- NiNbO4 (C2/m), (001) surface, 6.1 Å film: DFT-HSE06 electron affinity 6.70 eV
- rhombohedral YPdAu4 (R3m): DFT (LDA) N(E) within ~0.4 eV of E_F 0.429 states/eV per atom
- rhombohedral Ta2Ru3Si2 (R3m), neutral vacant Si site (Va_Si) (11-fold site), 28 atoms per supercell, pure elements as reference: DFT (LDA) energy of formation 5.11 eV
- rhombohedral In2Ga2BAs5 (R3m): DFT-r2SCAN calculated band-gap energy 0.00 eV